crystal, system, method, remark, result
an O vacancy holding one H in amorphous In-Ga-Zn oxide (In:Ga:Zn = 10:1:1), mean over sites, HSE06 (relaxed in HSE06), a learned potential made the glass; not checked against measurements, "reaction energy per H of filling the vacancy from H2 gas (negative if favourable) (charge 0 when empty and +1 when filled, Fermi level at the conduction band minimum) -0.52 eV; reaction energy per H of filling the vacancy from H2 gas (negative if favourable) (charge +2 when empty and +1 when filled, Fermi level at the conduction band minimum) -0.06 eV"
H_O in a-GaZnO (Ga:Zn = 2:1), site-averaged, HSE06 (relaxed in HSE06), a learned potential made the glass; not checked against measurements, "reaction energy per H of filling the vacancy from H2 gas (negative if favourable) (charge 0 when empty and +1 when filled, Fermi level at the conduction band minimum) 0.17 eV; reaction energy per H of filling the vacancy from H2 gas (negative if favourable) (charge +2 when empty and +1 when filled, Fermi level at the conduction band minimum) -0.94 eV"
V_O containing one H in amorphous In_5Ga_1Zn_3O_x, site-averaged, HSE06, a learned potential made the glass; not checked against measurements, "reaction energy per H of filling the vacancy from H2 gas (negative if favourable) (charge 0 when empty and +1 when filled, Fermi level at the conduction band minimum) -0.58 eV; reaction energy per H of filling the vacancy from H2 gas (negative if favourable) (charge +2 when empty and +1 when filled, Fermi level at the conduction band minimum) -0.13 eV"
V_O containing one H in amorphous In_1Ga_1Zn_4O_x, site-averaged, r2SCAN, a learned potential made the glass; not checked against measurements, "reaction energy per H of filling the vacancy from H2 gas (negative if favourable) (charge 0 when empty and +1 when filled, Fermi level at the conduction band minimum) -0.54 eV; reaction energy per H of filling the vacancy from H2 gas (negative if favourable) (charge +2 when empty and +1 when filled, Fermi level at the conduction band minimum) -0.54 eV"
V_OH defect (one H inside an O vacancy) in amorphous In2O3, site-averaged, HSE06 (relaxed in HSE06), a learned potential made the glass; not checked against measurements, "reaction energy per H of filling the vacancy from H2 gas (negative if favourable) (charge +2 when empty and +1 when filled, Fermi level at the conduction band minimum) 0.23 eV"
two H trapped at one O vacancy in amorphous In–Zn–O with an In:Zn cation ratio of 2:1, site-averaged, HSE06 (relaxed in HSE06), a learned potential made the glass; not checked against measurements, "reaction energy per H of filling the vacancy from H2 gas (negative if favourable) (charge 0 when empty and 0 when filled, Fermi level at the conduction band minimum) 0.20 eV"
two H trapped at one O vacancy in amorphous In–Zn–O with an In:Zn cation ratio of 1:1, site-averaged, HISS, a learned potential made the glass; not checked against measurements, "reaction energy per H of filling the vacancy from H2 gas (negative if favourable) (charge 0 when empty and 0 when filled, Fermi level at the conduction band minimum) 0.16 eV; reaction energy per H of filling the vacancy from H2 gas (negative if favourable) (charge +2 when empty and 0 when filled, Fermi level at the conduction band minimum) 0.17 eV"
two H trapped at one O vacancy in amorphous Ga–Zn–O with an Ga:Zn cation ratio of 1:2, site-averaged, HISS, a learned potential made the glass; not checked against measurements, "reaction energy per H of filling the vacancy from H2 gas (negative if favourable) (charge 0 when empty and 0 when filled, Fermi level at the conduction band minimum) -0.08 eV; reaction energy per H of filling the vacancy from H2 gas (negative if favourable) (charge +2 when empty and 0 when filled, Fermi level at the conduction band minimum) -0.86 eV"
H_O in a-InZnO (In:Zn = 1:2), site-averaged, DD-PBE0, a learned potential made the glass; not checked against measurements, "reaction energy per H of filling the vacancy from H2 gas (negative if favourable) (charge 0 when empty and +1 when filled, Fermi level at the conduction band minimum) -0.30 eV; reaction energy per H of filling the vacancy from H2 gas (negative if favourable) (charge +2 when empty and +1 when filled, Fermi level at the conduction band minimum) -0.56 eV"
two H trapped at one O vacancy in amorphous In–Ga–O with an In:Ga cation ratio of 1:2, site-averaged, HSE06, a learned potential made the glass; not checked against measurements, "reaction energy per H of filling the vacancy from H2 gas (negative if favourable) (charge 0 when empty and 0 when filled, Fermi level at the conduction band minimum) 0.14 eV; reaction energy per H of filling the vacancy from H2 gas (negative if favourable) (charge +2 when empty and 0 when filled, Fermi level at the conduction band minimum) 0.07 eV"
pair of hydrogen atoms in a single oxygen vacancy in a-InGaZnO4 at a low density of 5.24 g/cm³, site-averaged, HSE06 (relaxed in HSE06), a learned potential made the glass; not checked against measurements, "reaction energy per H of filling the vacancy from H2 gas (negative if favourable) (charge 0 when empty and 0 when filled, Fermi level at the conduction band minimum) 0.07 eV; reaction energy per H of filling the vacancy from H2 gas (negative if favourable) (charge +2 when empty and 0 when filled, Fermi level at the conduction band minimum) -0.21 eV"
two H trapped at one O vacancy in amorphous In–Ga–O with an In:Ga cation ratio of 2:1, site-averaged, DD-PBE0, a learned potential made the glass; not checked against measurements; only 4 of 8 sites gave a value, "reaction energy per H of filling the vacancy from H2 gas (negative if favourable) (charge 0 when empty and 0 when filled, Fermi level at the conduction band minimum) 0.13 eV; reaction energy per H of filling the vacancy from H2 gas (negative if favourable) (charge +2 when empty and 0 when filled, Fermi level at the conduction band minimum) 0.21 eV"
an O vacancy holding one H in amorphous In-Zn oxide (In:Zn = 1:3), mean over sites, HSE06, a learned potential made the glass; not checked against measurements, "reaction energy per H of filling the vacancy from H2 gas (negative if favourable) (charge 0 when empty and +1 when filled, Fermi level at the conduction band minimum) -0.62 eV; reaction energy per H of filling the vacancy from H2 gas (negative if favourable) (charge +2 when empty and +1 when filled, Fermi level at the conduction band minimum) -0.33 eV"
two H trapped at one O vacancy in amorphous In–Zn–O with an In:Zn cation ratio of 5:1, site-averaged, HSE06 (relaxed in HSE06), a learned potential made the glass; not checked against measurements, "reaction energy per H of filling the vacancy from H2 gas (negative if favourable) (charge +2 when empty and 0 when filled, Fermi level at the conduction band minimum) 0.65 eV; reaction energy per H of filling the vacancy from H2 gas (negative if favourable) (charge 0 when empty and 0 when filled, Fermi level at the conduction band minimum) 0.07 eV"
an O vacancy holding one H in amorphous In-Ga-Zn oxide (In:Ga:Zn = 3:1:2), mean over 3 sites with 3 In around the site, HSE06, a learned potential made the glass; not checked against measurements, "reaction energy per H of filling the vacancy from H2 gas (negative if favourable) (charge +2 when empty and +1 when filled, Fermi level at the conduction band minimum) -0.42 eV"
V_O containing one H in amorphous In_1Ga_1Zn_2O_x, site-averaged, DD-PBE0, a learned potential made the glass; not checked against measurements, "reaction energy per H of filling the vacancy from H2 gas (negative if favourable) (charge 0 when empty and +1 when filled, Fermi level at the conduction band minimum) 0.17 eV; reaction energy per H of filling the vacancy from H2 gas (negative if favourable) (charge +2 when empty and +1 when filled, Fermi level at the conduction band minimum) -0.99 eV"
V_O containing one H in amorphous In_2Ga_1Zn_2O_x, site-averaged, HSE06, a learned potential made the glass; not checked against measurements, "reaction energy per H of filling the vacancy from H2 gas (negative if favourable) (charge 0 when empty and +1 when filled, Fermi level at the conduction band minimum) -0.54 eV; reaction energy per H of filling the vacancy from H2 gas (negative if favourable) (charge +2 when empty and +1 when filled, Fermi level at the conduction band minimum) -0.58 eV"
"O vacancy with two H inside, in amorphous InGaZnO (cation ratio In:Ga:Zn = 4:2:3)", site-averaged, HSE06, a learned potential made the glass; not checked against measurements, "reaction energy per H of filling the vacancy from H2 gas (negative if favourable) (charge 0 when empty and 0 when filled, Fermi level at the conduction band minimum) 0.25 eV; reaction energy per H of filling the vacancy from H2 gas (negative if favourable) (charge +2 when empty and 0 when filled, Fermi level at the conduction band minimum) 0.37 eV"
H_O in a-InGaO (In:Ga = 1:5), site-averaged, HISS, a learned potential made the glass; not checked against measurements, "reaction energy per H of filling the vacancy from H2 gas (negative if favourable) (charge 0 when empty and +1 when filled, Fermi level at the conduction band minimum) 0.23 eV; reaction energy per H of filling the vacancy from H2 gas (negative if favourable) (charge +2 when empty and +1 when filled, Fermi level at the conduction band minimum) -1.42 eV"
"O vacancy with two H inside, in amorphous InGaZnO (cation ratio In:Ga:Zn = 3:2:1)", site-averaged, HSE06 (relaxed in HSE06), a learned potential made the glass; not checked against measurements, "reaction energy per H of filling the vacancy from H2 gas (negative if favourable) (charge 0 when empty and 0 when filled, Fermi level at the conduction band minimum) 0.15 eV; reaction energy per H of filling the vacancy from H2 gas (negative if favourable) (charge +2 when empty and 0 when filled, Fermi level at the conduction band minimum) 0.18 eV"